compound, symmetry, functional, atomic volume [Å3/atom]
BaSrRu₂O₆, Imm2, PBEsol, 12.3